Computed values

crystal & symmetry & case & method & remark & result \\
\hline
MgCu2In intermetallic & P63/mmc, No. 194 & - & PET-OMAD-S (machine-learned potential) & - & isotropic shear modulus μ (Hill approximation) 36.68 GPa; polycrystalline Young's modulus (Hill) 95.70 GPa; elastic constant C11 144.9 GPa; elastic constant C12 79.72 GPa; elastic constant C13 36.62 GPa; elastic constant C33 143.7 GPa \\
manganese tin telluride (MnSn4Te5) & I4, No. 79 & (110)-oriented surface, 13.8 Å thick film & DFT-PBEsol & not the ground state & CBM depth below vacuum 3.80 eV \\
radium strontium platinum oxide (Ra2SrPtO6) & Fm-3m, No. 225 & (110)-oriented surface, 12.1 Å thick film & DFT-r2SCAN & - & surface energy per unit area 0.98 J/m² \\
Al1 Cd1 Sb1 Se1 & R3m, No. 160 & - & PET-OMAD-S (machine-learned potential) & - & minimum optical phonon frequency ω_min at the Γ point (imaginary modes negative) 40.28 1/cm \\
magnesium beryllium selenide (MgBeSe2) & I-42d, No. 122 & - & DFT-PBEsol & - & bulk modulus K 62 GPa \\
Br1 C2 Cs1 N2 Ni1 & I4/mmm, No. 139 & - & r2SCANh & - & highest spin moment of any atom 1.670 μB \\
Pt6Ag5 & C2/m & - & vdW-DF-C09 & - & electronic density of states near the Fermi level (within about 0.4 eV) 0.667 states/eV per atom \\
IrRhZnSn intermetallic & F-43m, No. 216 & (110)-oriented surface, 4.4 Å thick film & r2SCAN+SOC & - & E_vac − EF 4.77 eV \\